DFT results

Task: estimate the harmonic transition-state theory on RPBE//rev-vdW-DF2 result for the reaction Al(N(CH3)2)Cl2* → AlCl2* + N(CH3)2* on Al-terminated RuAl(100).
Answer: log10 of the rate constant of the forward reaction in s⁻¹ at 200 °C 1.7, log10 of the rate constant of the forward reaction in s⁻¹ at 300 °C 3.8, log10 of the rate constant of the forward reaction in s⁻¹ at 400 °C 5.3, log10 of the reverse reaction rate per site in s⁻¹ at unit coverages and 300 °C 10.8 and log10 of the reactive sticking probability at 300 °C -0.9